Computed values

Within r2SCAN meta-GGA, Zn_Ti at the (113) twin boundary in C54 TiSi2 (one solute per 0.72 nm² of boundary, lattice parameters ordered a < b < c) (remark: not checked against measurements) is found to have a segregation energy from a substitutional site in bulk TiSi2 (negative if bound) (most stable site) of -1.73 eV.
Within rev-vdW-DF2, Rh(COD)(Cp)(ads) + O(ads) → Rh(cyclo[CCH2CH2CHCHCH2CH2CH])(Cp)(ads) + OH(ads) on Rh(100) (cod: 1,5-cyclooctadiene) (remark: this method puts whole depositions too far uphill; an adsorbate's ring lies on the surface, and has nearly left its metal) is found to have a reaction energy (each species adsorbed separately) of -2.08 eV.